Within PBEsol on HSE06 geometries, the point defect Cd$_{Si}$ in α-quartz SiO$_2$ (P3$_2$21) (-1 charge state, S = 1/2, symmetry close to C1) is found to have a total net spin on cadmium atoms of 0.01 electrons, a total net spin on oxygen atoms of 0.99 electrons and a total net spin on silicon atoms of 0.00 electrons.